| Compound | Symmetry | Case | Method | E$_{vac}$ − E$_{VBM}$ [eV] | observed |
|---|---|---|---|---|---|
| Na2LiGaAs2 | Cmce | (110) surface, 4.6 Å film | DFT (LDA) | 3.8 | - |
| Sr$_{2}$ZrTiO$_{6}$ | I4/m | (100) surface, 11.2 Å film | DFT-PBEsol | 6.2 | - |
| Hf$_{3}$S$_{5}$Se | R3 | two-dimensional crystal, 3 layers | DFT-r2SCAN | 6.5 | - |
| zinc-blende InP | F-43m | (110) surface, 10.4 Å film | HSE06@PBE | 5.6 | ionisation energy = 5.69 eV ((110) face, photothreshold) |
| Mg3Zn2O5 | I4/mmm | (110) surface, 4.3 Å film | DFT-r2SCAN | 5.3 | - |
| CsKS | F-43m | (110) surface, 13.7 Å film | DFT-PBEsol | 3.3 | - |
| La2O2Se | P-3m1 | (11-20) surface, 8.1 Å film | HSE06@PBE | 4.7 | - |
| SnO$_{2}$ | P3$_{2}$21 | (0001) surface, 10.6 Å film | WC | 7.5 | SnO2 (P42/mnm): ionisation energy = 8.6 eV |
| Ag2ClBr | R-3m | (11-20) surface, 7.9 Å film | PBE+D3(BJ) | 5.8 | - |
| wurtzite InAs | P63mc | (10-10) surface, 14.9 Å film | WC | 4.8 | InAs (F-43m): ionisation energy = 5.31 eV (photothreshold) |
| ZnInAlO4 | R3m | (11-20) surface, 8.2 Å film | HSE03 | 6.9 | - |
| wurtzite AlN | P6$_{3}$mc | (10-10) surface, 8.1 Å film | RPBE | 5.5 | AlN (P63mc): ionisation energy = 9.5 eV (air-exposed epitaxial film, unchanged after sputter and anneal, synchrotron ARUPS) |
| K2NaCl3 | P-3m1 | (11-20) surface, 6.5 Å film | HSE06@PBE | 6.8 | - |
| BiSb3SeTe5 | Cm | (010) surface, 8.5 Å film | DFT-PBEsol | 4.8 | - |
| Na$_{2}$Ag$_{3}$Cl$_{5}$ | C2/m | (010) surface, 7.9 Å film | PBE+D3 | 5.1 | - |
| Pb2SSe | R-3m | (11-20) surface, 8.6 Å film | PBE0@PBE | 5.5 | - |